{"formula": "α-cristobalite SiO2(101) surface with 4.9 single silanol groups per nm²", "case": "band of the rock of CH3 bonded to Si (mixed with the antisymmetric Si-C stretch of CH3 bonded to Si; the 2nd highest in wavenumber of 3 such; 2 modes per cell) at the reacting site before the step O-SiMe3* + AlMe3 → O-AlMe2* + SiMe4 (earlier: SiMe3(NMe2) binds at O-H and loses NMe2 as HNMe2), cell area 1.6 nm²", "xc": "GGA-PBEsol", "remark": "such values missed their lab check in r2SCAN+rVV10", "intensity-weighted ⟨ν̃_harm⟩ [cm⁻¹]": 740}